First-principles data

Compound	Space group	System	Theory	Remark	Result
orthorhombic La2Zn5Pb	Cmcm	r2SCAN-relaxed structure, a < c < b	PBEsol + Boltzmann transport with a constant mean free path	the same calculation in r2SCAN missed its lab check; a component's sign depends on the scattering that is assumed; so anisotropic that a polycrystal's value can lie far from the mean	295 K ordinary Hall coeff. (low field, B along a, − for electrons, + for holes) -4.08 ×10⁻¹⁰ m³/C; initial slope dρ_H/dB of the ordinary Hall resistivity for B ∥ b at 295 K (negative if electron-like) 1.68 ×10⁻¹⁰ m³/C; low-field ordinary RH (295 K, H ∥ c) -1.81 ×10⁻¹⁰ m³/C; ordinary ⟨RH⟩ (295 K, B → 0, orientation average) -1.40 ×10⁻¹⁰ m³/C
tetragonal MgPt5P	P4/mmm	crystal structure from r2SCAN	HSE06 + Boltzmann transport with a constant mean free path	the same calculation in r2SCAN missed its lab check	295 K ordinary Hall coeff. (low field, B along a, − for electrons, + for holes) 5.00 ×10⁻¹⁰ m³/C; low-field ordinary RH (295 K, H ∥ c) 1.54 ×10⁻¹⁰ m³/C; ordinary ⟨RH⟩ (295 K, B → 0, orientation average) 3.85 ×10⁻¹⁰ m³/C
monoclinic SrPt2As2	P2_1/c	structure optimized with r2SCAN, axes chosen so that a > c > b	HSE06 + Boltzmann transport with a constant mean free path	the same calculation in r2SCAN missed its lab check; a component's sign depends on the scattering that is assumed; so anisotropic that a polycrystal's value can lie far from the mean	ordinary ⟨RH⟩ (295 K, B → 0, orientation average) 0.130 ×10⁻¹⁰ m³/C
Hf3Ir5B2	P4/mbm	r2SCAN structure	r2SCAN with spin–orbit coupling + Boltzmann transport with a constant relaxation time	the same calculation in r2SCAN missed its lab check on Hall coefficients for a constant mean free path; a component's sign depends on the scattering that is assumed; so anisotropic that a polycrystal's value can lie far from the mean; numerically unsure, as it hardly conducts in one direction	295 K ordinary Hall coeff. (low field, B along a, − for electrons, + for holes) 1.70 ×10⁻¹⁰ m³/C; low-field ordinary RH (295 K, H ∥ c) -101 ×10⁻¹⁰ m³/C; ordinary ⟨RH⟩ (295 K, B → 0, orientation average) -32.4 ×10⁻¹⁰ m³/C
triclinic Hf3Ni7	P-1	r2SCAN-relaxed structure, a < b < c	LAK + Boltzmann transport with a constant mean free path	the same calculation in r2SCAN missed its lab check	ordinary ⟨RH⟩ (295 K, B → 0, orientation average) 1.78 ×10⁻¹⁰ m³/C
orthorhombic La3Ni4Si4	Immm	r2SCAN-relaxed structure, a < b < c	LAK + Boltzmann transport with a constant relaxation time	the same calculation in r2SCAN missed its lab check on Hall coefficients for a constant mean free path; a component's sign depends on the scattering that is assumed	295 K ordinary Hall coeff. (low field, B along a, − for electrons, + for holes) 2.12 ×10⁻¹⁰ m³/C; initial slope dρ_H/dB of the ordinary Hall resistivity for B ∥ b at 295 K (negative if electron-like) 4.58 ×10⁻¹⁰ m³/C; low-field ordinary RH (295 K, H ∥ c) -1.21 ×10⁻¹⁰ m³/C; ordinary ⟨RH⟩ (295 K, B → 0, orientation average) 1.83 ×10⁻¹⁰ m³/C
ReSi	P213	r2SCAN structure	HSE06 + Boltzmann transport with a constant relaxation time	the same calculation in r2SCAN missed its lab check on Hall coefficients for a constant mean free path; the mean Hall coefficient's sign depends on the scattering that is assumed	ordinary Hall effect (OHE) coefficient at 295 K (weak field, negative for electrons) -0.426 ×10⁻¹⁰ m³/C
orthorhombic Cu3Ge	-	r2SCAN-relaxed structure, a < c < b	r2SCAN with spin–orbit coupling + Boltzmann transport with a constant mean free path	the same calculation in r2SCAN missed its lab check	295 K ordinary Hall coeff. (low field, B along a, − for electrons, + for holes) 1.96 ×10⁻¹⁰ m³/C; initial slope dρ_H/dB of the ordinary Hall resistivity for B ∥ b at 295 K (negative if electron-like) 0.767 ×10⁻¹⁰ m³/C; low-field ordinary RH (295 K, H ∥ c) 1.27 ×10⁻¹⁰ m³/C; ordinary ⟨RH⟩ (295 K, B → 0, orientation average) 1.33 ×10⁻¹⁰ m³/C
orthorhombic LiLaGe2	Pnma	r2SCAN-optimized geometry with lattice parameters b < a < c	r2SCAN + Boltzmann transport with a constant mean free path	this method missed its lab check; the bands' parts of the mean Hall coefficient nearly cancel, so unequal scattering could change even its sign; so anisotropic that a polycrystal's value can lie far from the mean	295 K ordinary Hall coeff. (low field, B along a, − for electrons, + for holes) -0.066 ×10⁻¹⁰ m³/C; initial slope dρ_H/dB of the ordinary Hall resistivity for B ∥ b at 295 K (negative if electron-like) -7.24 ×10⁻¹⁰ m³/C; low-field ordinary RH (295 K, H ∥ c) 3.08 ×10⁻¹⁰ m³/C; ordinary ⟨RH⟩ (295 K, B → 0, orientation average) -1.41 ×10⁻¹⁰ m³/C
B13C2	R-3m	r2SCAN structure	LAK + Boltzmann transport with a constant relaxation time	the same calculation in r2SCAN missed its lab check on Hall coefficients for a constant mean free path	295 K ordinary Hall coeff. (low field, B along a, − for electrons, + for holes) 0.884 ×10⁻¹⁰ m³/C; low-field ordinary RH (295 K, H ∥ c) 0.401 ×10⁻¹⁰ m³/C; ordinary ⟨RH⟩ (295 K, B → 0, orientation average) 0.723 ×10⁻¹⁰ m³/C
hexagonal ZrP	-	crystal structure from r2SCAN	r2SCAN with spin–orbit coupling + Boltzmann transport with a constant relaxation time	the same calculation in r2SCAN missed its lab check on Hall coefficients for a constant mean free path	295 K ordinary Hall coeff. (low field, B along a, − for electrons, + for holes) -17.0 ×10⁻¹⁰ m³/C; low-field ordinary RH (295 K, H ∥ c) -5.12 ×10⁻¹⁰ m³/C; ordinary ⟨RH⟩ (295 K, B → 0, orientation average) -13.1 ×10⁻¹⁰ m³/C
cubic AuGa2	Fm-3m	crystal structure from r2SCAN	HSE06 + Boltzmann transport with a constant relaxation time	the same calculation in r2SCAN missed its lab check on Hall coefficients for a constant mean free path	ordinary Hall effect (OHE) coefficient at 295 K (weak field, negative for electrons) 1.06 ×10⁻¹⁰ m³/C
Mo2Ni6P3	Pmmn	r2SCAN structure, axes a < c < b	HSE06 + Boltzmann transport with a constant relaxation time	the same calculation in r2SCAN missed its lab check on Hall coefficients for a constant mean free path	295 K ordinary Hall coeff. (low field, B along a, − for electrons, + for holes) -3.00 ×10⁻¹⁰ m³/C; initial slope dρ_H/dB of the ordinary Hall resistivity for B ∥ b at 295 K (negative if electron-like) 5.23 ×10⁻¹⁰ m³/C; low-field ordinary RH (295 K, H ∥ c) 3.25 ×10⁻¹⁰ m³/C; ordinary ⟨RH⟩ (295 K, B → 0, orientation average) 1.83 ×10⁻¹⁰ m³/C
KPb2	P63/mmc	r2SCAN structure	r2SCAN with spin–orbit coupling + Boltzmann transport with a constant relaxation time	the same calculation in r2SCAN missed its lab check on Hall coefficients for a constant mean free path	295 K ordinary Hall coeff. (low field, B along a, − for electrons, + for holes) -0.909 ×10⁻¹⁰ m³/C; low-field ordinary RH (295 K, H ∥ c) -1.61 ×10⁻¹⁰ m³/C; ordinary ⟨RH⟩ (295 K, B → 0, orientation average) -1.14 ×10⁻¹⁰ m³/C
hexagonal LaI	P6_3/mmc	crystal structure from r2SCAN	r2SCAN + Boltzmann transport with a constant mean free path	this method missed its lab check; the structure isn't fully relaxed; without dispersion, so weakly bound layers or chains may lie too far apart; the bands' parts of the mean Hall coefficient nearly cancel, so unequal scattering could change even its sign; so anisotropic that a polycrystal's value can lie far from the mean	295 K ordinary Hall coeff. (low field, B along a, − for electrons, + for holes) -6.93 ×10⁻¹⁰ m³/C; low-field ordinary RH (295 K, H ∥ c) -6.28 ×10⁻¹⁰ m³/C; ordinary ⟨RH⟩ (295 K, B → 0, orientation average) -6.71 ×10⁻¹⁰ m³/C
orthorhombic ZrAs2	Pnma	r2SCAN-optimized geometry with lattice parameters b < a < c	HSE06 + Boltzmann transport with a constant relaxation time	the same calculation in r2SCAN missed its lab check on Hall coefficients for a constant mean free path; the mean Hall coefficient's sign depends on the scattering that is assumed; so anisotropic that a polycrystal's value can lie far from the mean	295 K ordinary Hall coeff. (low field, B along a, − for electrons, + for holes) 69.0 ×10⁻¹⁰ m³/C; initial slope dρ_H/dB of the ordinary Hall resistivity for B ∥ b at 295 K (negative if electron-like) -25.2 ×10⁻¹⁰ m³/C; low-field ordinary RH (295 K, H ∥ c) 26.8 ×10⁻¹⁰ m³/C; ordinary ⟨RH⟩ (295 K, B → 0, orientation average) 23.5 ×10⁻¹⁰ m³/C